Calculated properties

Crystal, Symmetry, System, Functional, Remark, Result
tetragonal Al3Ru2, No. 139, "one S atom captured by the Al monovacancy, energetically preferred site on the Al sublattice", PBEsol on rescaled r²SCAN geometries, not checked against measurements, base-10 logarithm of the number of vacancies per host atom needed to bind half of the sulfur atoms at 100 °C -65.7; base-10 logarithm of the number of vacancies per host atom needed to bind half of the sulfur atoms at 400 °C -36.7; base-10 logarithm of the number of vacancies per host atom needed to bind half of the sulfur atoms at 800 °C -23.3
orthorhombic titanium disilicide (TiSi2), No. 70, one S atom captured by the Ti monovacancy, r²SCAN+rVV10 on rescaled r²SCAN geometries, "not checked against measurements; the lowest interstitial has a host atom off its site, which may take a high barrier to reach", base-10 logarithm of the number of vacancies per host atom needed to bind half of the sulfur atoms at 800 °C -11.2